Ti$_{5}$Si$_{3}$ (space group P6$_{3}$/mcm), rhodium on the titanium site (8-fold site), 1 out of 20
functional: PET-OMAD-S (machine-learned potential)
substitution energy: -0.19 eV

Ni$_{2}$AgSn$_{4}$ (space group R$\bar{3}$m), manganese on the nickel site, 1 out of 8
functional: GGA-PBEsol
substitution energy: 1.16 eV

MgSc$_{6}$SnN$_{8}$ (space group P$\bar{4}$2m), niobium on the tin site, 1 out of 4
functional: r²SCAN
substitution energy: -2.10 eV

Zr$_{4}$InN$_{3}$ (space group P6$_{3}$/mmc), phosphorus on the nitrogen site (site 2 of 2), 1 out of 18
functional: LDA
remark: doubtful: it includes the strain energy of another functional's geometry
substitution energy: 3.08 eV

Ba$_{2}$ThAg$_{2}$Se$_{5}$ (space group C2/m), strontium on the barium site, 1 out of 6
functional: r2SCAN+D3(BJ)
substitution energy: 0.37 eV

Ru$_{2}$O$_{5}$ (space group C2/c), fluorine on the oxygen site (site 2 of 3), 1 out of 20
functional: r2SCAN+D3(BJ)
substitution energy: -1.45 eV

TiCoPdGa (space group I$\bar{4}$m2), lead on the gallium site, 1 out of 8
functional: PET-OMat-S (machine-learned potential)
substitution energy: 1.87 eV

Ga2AlSb3 (space group Pmm2), In substituting for Ga (site 2 of 3), 1 in 8
functional: GGA-PBEsol
substitution energy: 0.18 eV